{"formula": "MgO3Sn(121) surface", "sg": "Pnma, No. 62", "xc": "r2SCAN meta-GGA", "surface energy σ [J/m²]": 1.56}
{"formula": "melilite-type MgO7Si2Sr2", "xc": "perturbation theory (r2SCAN)", "high-frequency dielectric constant used as input to AMSET": 2.7}
{"formula": "Ca3O12RaTi4", "sg": "P4/mmm, No. 123", "xc": "r2SCANh", "calculated band-gap energy [eV]": 3.04}
{"formula": "GaLuO4Zn", "sg": "R3m, No. 160", "xc": "HSE06 hybrid DFT", "phonon thermal conductivity along a at 300 K from the BTE with HSE06 force constants [W/mK]": 10.43, "BTE-calculated LTC along the b axis at 300 K using HSE06 [W/mK]": 10.43, "c-axis lattice thermal conductivity at 300 K from the Boltzmann transport equation with HSE06 [W/mK]": 11.68, "phonon MFP at 50% of cumulative κL at 300 K from the HSE06 Boltzmann transport equation [nm]": 291.2, "average isotopically pure lattice thermal conductivity at 300 K (BTE, HSE06) [W/mK]": 10.90, "four-phonon scattering fraction for heat-carrying phonons at 300 K (BTE, HSE06) [%]": 17.3}
{"formula": "HgPt2Te3", "sg": "P-3m1, No. 164", "xc": "r2SCAN+rVV10", "heat of formation [eV per atom]": -0.39}
{"formula": "monoclinic Mo2O8Zr", "sg": "C2/c, No. 15", "xc": "r2SCAN meta-GGA", "heat of formation [eV per atom]": -2.54}
{"formula": "BeP2(10-1) surface", "sg": "C2/c, No. 15", "xc": "r2SCAN+rVV10", "surface energy σ [J/m²]": 1.26}
{"formula": "Bi2CaTe4", "sg": "R-3m, No. 166", "case": "temperature: 300", "xc": "HSE06+D3", "κph at 300 K along the most thermally conductive direction, from the BTE at the HSE06 level [W/mK]": 3.49, "average isotopically pure lattice thermal conductivity at 300 K (BTE, HSE06) [W/mK]": 2.93, "four-phonon scattering fraction for heat-carrying phonons at 300 K (BTE, HSE06) [%]": 9.5, "phonon MFP at 50% of cumulative κL at 300 K from the HSE06 Boltzmann transport equation [nm]": 32.7, "phonon thermal conductivity along a at 300 K from the BTE with HSE06 force constants [W/mK]": 3.49, "BTE-calculated LTC along the b axis at 300 K using HSE06 [W/mK]": 3.49}
{"formula": "kesterite Ag2Se4SiZn", "xc": "G₀W₀@r2SCAN (with r2SCAN's spin-orbit coupling added)", "calculated Eg^dir (G0W0+SOC) [eV]": 2.05, "calculated Eg,dir − Eg (G0W0+SOC) [eV]": 0.00}
{"formula": "IrSi2", "sg": "Fm-3m", "xc": "Eliashberg theory (on r2SCAN's linear response, with PBEsol's spin-orbit correction)", "Sommerfeld coefficient γ (r2SCAN, SOC-corrected where applicable) [mJ/(mol K²)]": 3.53, "Tc (anisotropic Eliashberg, r2SCAN, any SOC correction included) [K]": 3.1, "λe-ph": 0.68, "isotropic Eliashberg Tc [K]": 3.2, "r2SCAN Fermi-surface spread of the superconducting gap Δk, including any spin-orbit correction [%]": 23, "clean-limit London penetration depth (r2SCAN, with any spin-orbit correction) [nm]": 41}
{"formula": "AgIn3P2Te2", "sg": "P-4m2", "xc": "evGW0", "calculated band-gap energy [eV]": 0.79}
{"formula": "As2GeMg", "sg": "I-42d, No. 122", "case": "temperature: 100", "xc": "r2SCAN meta-GGA", "maximum directional lattice thermal conductivity at 100 K from the Boltzmann transport equation with r2SCAN [W/mK]": 69.73, "average lattice thermal conductivity κL at 100 K without isotope scattering (Boltzmann transport equation, r2SCAN) [W/mK]": 70.30, "Γ_4ph/Γ_total of heat-carrying phonons at 100 K (r2SCAN, BTE) [%]": 2.1, "cutoff MFP giving half of the total lattice thermal conductivity at 100 K by the BTE with the r2SCAN meta-GGA [nm]": 924.6, "κ_lat along the a axis at 100 K from the phonon Boltzmann equation in r2SCAN [W/mK]": 61.87, "lattice thermal conductivity along the b axis at 100 K (BTE, r2SCAN) [W/mK]": 61.87}
{"formula": "La2Pd6Sb", "sg": "R-3m, No. 166", "xc": "r2SCAN meta-GGA", "density ρ [g/cm3]": 9.49, "formation energy ΔEcp relative to the most competing phases [meV per atom]": 29, "E_coh per atom [eV per atom]": 4.73, "electronic density of states at the Fermi level N(EF) [per eV per atom]": 0.59}
{"formula": "rhombohedral GeTe", "xc": "HSE06 with spin-orbit coupling where it matters, averaged at 300 K", "avg. mh* at the HSE06 level [m0]": 0.20, "measured": "hole mass = 0.3 m_e (2e+20 carriers per cm³, density-of-states)"}
{"formula": "OSeSrZn", "sg": "P6_3mc, No. 186", "xc": "r2SCAN+rVV10", "magnetization M [Bohr magnetons per atom]": 0.00}
{"formula": "Mg2Te3Zn", "sg": "Cc, No. 9", "xc": "r2SCAN+rVV10", "heat of formation [eV per atom]": -0.85}